the aqueous half-reaction [SnF2(OH)2(H2O)2] + 2 e⁻ ⇌ [SnF2(OH)2]²⁻ + 2 H2O; r²SCAN-D4/SMD//B3LYP-D4 with no outer waters and a literature proton hydration energy (remark: the same calculation in ωB97M-V/SMD missed its lab check; the method's mean absolute error on like measurements is 0.26 V); standard redox potential (vs. SHE) -0.52 V
aqueous half-reaction [PtCl(OH)3(H2O)2] + 2 H⁺ + 2 e⁻ ⇌ [PtCl(OH)(H2O)2] + 2 H2O; ωB97M-V/SMD//B3LYP-D4 with 12 explicit outer waters (remark: the method's mean absolute error on like measurements is 0.19 V); standard redox potential (vs. SHE) 0.94 V